an O vacancy near the interface of monoclinic HfO2(001) on amorphous SiO2, 0.6 Å into the amorphous SiO2 from interface 1, at a site bonded to 1 Hf + 1 Si; TASK (remark: one site in one model; one charge is only metastable; the same calculation in HSE06 missed its lab check); transition level above valence band of monoclinic HfO2 (-1/-2): 5.88 eV
Ge(100)-(2×1), with one SH and one H on each dimer, and every SH on the same side of the row, surface Ge atom (bonded to 4 Ge; 3.4 Å below the surface's top heavy atom; one of 8 alike); r2SCAN+rVV10; shortest bond length Ge-Ge: 2.45 Å; longest bond length Ge-Ge: 2.47 Å
CCH<sub>2</sub>CH<sub>2</sub>CH(O)CHC(ads) → CCHCH<sub>2</sub>CH(O)CHC(ads) + H(ads) on the W(110) surface; harmonic transition-state theory on RPBE//rev-vdW-DF2; log10 of the forward rate constant in s⁻¹ (200 °C): 9.8; log10 of the forward rate constant in s⁻¹ (300 °C): 10.4; log10 of the forward rate constant in s⁻¹ (400 °C): 10.8; log10 of the backward rate constant in s⁻¹ (300 °C, per site at unit coverages): 7.0
isolated Al⁰–K⁰ atom pair, lowest state found, E(AB) − E(A) − E(B); scalar-relativistic PBE0 (remark: not checked against measurements); interaction energy (1.5 Å apart): 12.33 eV; interaction energy (1.6 Å apart): 8.866 eV; interaction energy (1.8 Å apart): 4.752 eV; interaction energy (2 Å apart): 2.533 eV; interaction energy (2.2 Å apart): 1.232 eV; interaction energy (2.4 Å apart): 0.465 eV